crystal & symmetry & theory & result \\
\hline
Li4RaBi2 & R-3m & r2SCAN shifted to the HSE06 gap + SOC & calculated onset above band gap 0.40 eV; onset of direct absorption at 10 per μm 1.54 eV; direct absorption at 589 nm 30 per μm; efficiency of an ideal solar cell 0.5 μm thick by direct absorption 4.5 % \\
Sr2HfZrAs4 & P2/m & DFT (r2SCAN) & volume 24.8 Å³/atom \\
Ba8Rh2F & C2/m & r2SCAN+rVV10 & mean Bader charge (Ba) 0.59 e; mean Bader charge (Rh) -1.90 e; mean Bader charge (F) -0.92 e \\
BaCaCuSb2 & Cmc2_1 & r2SCAN+rVV10 & width of hyperbolic range 0.00 eV; mean interband ε2 from 800 to 2500 nm 9.2 \\
LiTlNpSe3 & Cmcm & r2SCAN+rVV10 & energy above hull 16 meV/atom; cohesive energy 4.12 eV/atom; density 7.19 g/cm³ \\
La2Ir2In3 & C2/m & DFT (r2SCAN) & field gradient Vzz (La) -12.5 ×10²¹ V/m²; field gradient's asymmetry (La) 0.45; quadrupole coupling size (La) 62.4 MHz; highest NQR line (La) 13.1 MHz \\
Y2Mg2In & R-3m & DFT (r2SCAN) & wavelength (dip in reflectance) 460 nm; reflectance (dip in reflectance) 43 % \\
Ni3Sb2 & Ibam & DFT (r2SCAN) & colour CIELAB (L*) 80; colour CIELAB (a*) 0.00; colour CIELAB (b*) 3; colour CIELAB (C*) 3 \\
Rb2SrV4O12 & P4/nbm & DFT (r2SCAN) & distance to the next valence band 0.00 eV \\
CaLaPtCu & Amm2 & DFT (r2SCAN) & interband ε2 (0.5 eV) 64; interband ε2 (0.75 eV) 49; interband ε2 (1 eV) 32; interband ε2 (1.25 eV) 22; interband ε2 (1.5 eV) 16; interband ε2 (2 eV) 12 \\
Mg11Pd4Au9 & Cmmm & DFT (r2SCAN) & formation energy -0.59 eV/atom \\
3R-CaGe2 & R-3m & DFT (r2SCAN) & resistivity times mean free path along worst axis 85.8 ×10⁻¹⁶ Ω m² \\
ZrMn6Ge6 & P6/mmm & DFT (r2SCAN) & electrons per atom (filled shells, Zr 4d) 3.2; band centre from the Fermi level (filled shells, Zr 4d) -2.69 eV; electrons per atom (filled shells, Mn 3d) 5.9; band centre from the Fermi level (filled shells, Mn 3d) -2.27 eV; electrons per atom (filled shells, Ge 4s) 1.4; band centre from the Fermi level (filled shells, Ge 4s) -9.20 eV \\
Sr2ZnGa4Ge3 & P-4m2 & DFT (r2SCAN) & plasma frequency 5.18 eV; rms Fermi velocity 9.99 ×10⁵ m/s; resistivity times mean free path 19.7 ×10⁻¹⁶ Ω m²; lowest plasma frequency 1.24 eV; highest plasma frequency 6.29 eV; resistivity times mean free path along best axis 13.6 ×10⁻¹⁶ Ω m² \\
Co(IO3)2·4H2O & P21/c & r2SCAN+rVV10 shifted to the HSE06 gap & refractive index at long wavelengths 1.75; electronic permittivity 3.06; refractive index at 589 nm 1.78; birefringence at long wavelengths 0.079; birefringence at 589 nm 0.083; Abbe number 43 \\
BaYTe2 & R-3m & r2SCAN+rVV10 & states at the Fermi level 0.45 per eV per atom \\